{"compound": "(101) symmetric tilt grain boundary about the [010] axis in θ-CuAl2, with Sn replacing Cu", "system": "GB solute coverage = 1.08 atoms nm⁻²", "method": "r²SCAN", "remark": "a lower structure of the clean boundary exists", "min. Sn-Cu interatomic distance, d_min [Å]": 2.59, "min. Sn-Al interatomic distance, d_min [Å]": 2.69, "tin solute charge by Bader partitioning [e]": -1.01, "segregation-induced normal expansion of the grain boundary, relative to the undecorated boundary [Å]": 0.21}